First-principles data

- In₄Ag₃Cu₂ (space group C2/m, No. 12): DFT (r2SCAN) V_zz(Cu) -2.08 ×10²¹ V/m², EFG asymmetry (Cu) 0.56, size of the Cu NMR quadrupolar coupling C_Q 11.1 MHz, highest Cu NQR frequency 5.82 MHz
- Pd₂GdGe (space group Pnma, No. 62): DFT (r2SCAN) Gd 5d orbital occupancy per atom 2.0, occupied Gd 5d band center relative to the Fermi level -2.82 eV, Gd 4f orbital occupancy per atom 7.1, occupied Gd 4f band center relative to the Fermi level -5.56 eV, Pd 4d orbital occupancy per atom 9.3, occupied Pd 4d band center relative to the Fermi level -3.49 eV
- SnMg₂YN (space group P4/mmm, No. 123): DFT (r2SCAN) reflectivity at 450 nm 48 %, reflectivity at 550 nm 45 %, reflectivity at 633 nm 43 %, reflectivity at 650 nm 43 %
- Ca5Zn2Sn5 (space group Immm): DFT (r2SCAN) K_0 46 GPa
- RuPuRbO₆ (space group Imma, No. 74): DFT (r2SCAN) site-projected magnetic moment of Pu 2.06 Bohr magnetons
- GdZn3As3 (space group P63/mmc): DFT (r2SCAN) cell volume per atom 21.5 A^3/atom
- C₁₂H₁₂N₂O₅S (space group P1̄, No. 2): r²SCAN+rVV10 electron DOS effective mass 6.3 m_e, effective density of states in the conduction band at 300 K 4e+20 cm^-3, ΔE to next CB 0.04 eV, effective hole mass 6.5 m_e, valence band DOS mass 5.4 m_e, 300 K effective density of valence-band states N_V 3.1e+20 cm^-3
- Sn₂GaSb (space group I4̄2d, No. 122): r²SCAN+rVV10 (remark: metallic, and in good metals electrons carry most of the heat) Pugh's ratio B/G 1.75, longitudinal elastic wave velocity (v_l) 3.87 km s⁻¹, v_t 2.20 km s⁻¹, mean sound velocity v_m 2.45 km s⁻¹, Debye temperature θ_D 230 K, minimum lattice thermal conductivity 0.46 W/m-K